DFT results

When ζ-Ti4N3 is calculated with PET-MAD-S 1.6 (machine-learned potential), the bulk modulus is 209 GPa.
We ran GW (G0W0 from r²SCAN) on Bi3GaS3Te3 (Pm) (+2.4% biaxial strain in the (001) plane) and found that its onset of strong absorption (10 per μm) is 2.081 eV, its reflectance at 589 nm is 42.65 %, its refractive index at 589 nm is 4.710, its extinction coefficient at 589 nm is 0.496, its refractive index at 193 nm is 0.928 and its extinction coefficient at 193 nm is 1.766.
When NiAl2S4 (C2/m, monoclinic) is calculated with GGA-PBEsol, the bulk modulus is 91 GPa.
We ran HSE on Sc6Ru3Pt2 (Immm) and found that its computed band gap is 0.00 eV.
When Heusler MnPd2Sn is calculated with r²SCAN, the density of states within about 0.2 eV of the Fermi level is 0.380 states/eV per atom, the mean Fermi velocity is 8.308 10⁵ m/s, the spin polarisation near the Fermi level is -9.26 %, the shear modulus (Hill average) is 33.81 GPa, the Young's modulus (Hill average) is 93.97 GPa and the elastic constant C11 is 155.7 GPa.
When BaMnOsO6 (P312, trigonal) is calculated with HSE (remark: doubtful: the run may have ended in a false, metastable or unconverged electronic or spin state), the largest spin moment on one atom is 2.819 μB.
We ran HSE06+BSE on BaSiCl6 (Fm-3m, cubic) and found that its binding energy of the lowest direct exciton is 1.922 eV and its energy of the lowest bright exciton is 3.323 eV.
When HgMoO4 (P2/c, monoclinic) is calculated with GGA-PBEsol (remark: doubtful: two programs disagree under PBEsol), the reflectance at 589 nm is 28.81 %.
When Sr2GeO4 (P21/c, monoclinic) is calculated with GGA-PBEsol, the formation energy is -2.62 eV per atom.
We ran HSE on Zn2GaMg (Pmma, orthorhombic) (-1% uniaxial strain along [001]) and found that its volume is 17.0 Å³ per atom.
We ran BEEF-vdW on Zr3InN (Pm-3m, cubic) (-3% uniaxial strain along [001], other dimensions held) (remark: doubtful) and found that its energy relative to the unstrained cell is 6.783 meV/atom.
We ran TM on Zr3WSe8 (R-3m, rhombohedral) (remark: doubtful: it includes the strain energy of another functional's geometry) and found that its formation energy is -1.05 eV per atom.
We ran revTPSS on Na2AgPd3Al4 (P-4m2, tetragonal) and found that its density of states within about 0.2 eV of the Fermi level is 0.377 states/eV per atom.
We ran GGA-PBEsol on BaMn2Ge2 (I4/mmm, tetragonal) (-1% biaxial strain in the (001) plane) and found that its volume is 20.1 Å³ per atom.
We ran r²SCAN+SOC on NbPt3 (Pm-3m) (+1.5% uniaxial strain along [001], other dimensions held) and found that its computed band gap is 0.00 eV.
We ran GGA-PBEsol on RaMgBiH (P3m1, trigonal) and found that its elastic Debye temperature is 195.9 K.
We ran HSE on HfNF (R-3m, rhombohedral) and found that its mean distance to the nearest neighbour is 2.217 Å, its lattice constant a is 3.622 Å, its lattice constant c is 18.32 Å and its mean distance from the Hf site to its 8 nearest neighbours is 2.264 Å.
We ran r²SCAN on Hf6CuGa2 (P-62m, hexagonal) (at 8 GPa) and found that its lattice constant a is 7.579 Å, its lattice constant c is 3.301 Å, its density is 12.88 g/cm³, its mean distance to the nearest neighbour is 2.725 Å and its mean distance from the Cu site to its 6 nearest neighbours is 2.580 Å.
When CSi4 (Imm2, orthorhombic) is calculated with r²SCAN, the density is 2.650 g/cm³, the mean distance to the nearest neighbour is 2.071 Å, the lattice constant a is 3.485 Å, the lattice constant b is 18.14 Å, the lattice constant c is 4.931 Å and the mean distance from the C site to its 4 nearest neighbours is 1.992 Å.
When Sr2YScPd4Zn4 (C2/m) is calculated with GGA-PBEsol, the elastic Debye temperature is 207.0 K.
When Sc4Co3 (R-3m) is calculated with HSE, the formation energy is -0.06 eV per atom.
We ran PET-OMAD-S (machine-learned potential) on GaAlBAs3 (Cm) (remark: without LO-TO splitting) and found that its highest zone-center phonon frequency is 599 cm⁻¹.
When CoNiRu6 (Cmmm) is calculated with GGA-PBEsol, the density is 11.44 g/cm³, the mean distance to the nearest neighbour is 2.538 Å, the lattice constant a is 2.696 Å, the lattice constant b is 4.448 Å, the lattice constant c is 17.53 Å and the mean distance from the Ru site to its 14 nearest neighbours is 2.765 Å.
When ScCu2GeP (I4mm, tetragonal) is calculated with PBEsol+U+SOC, the density of states within about 0.2 eV of the Fermi level is 0.470 states/eV per atom.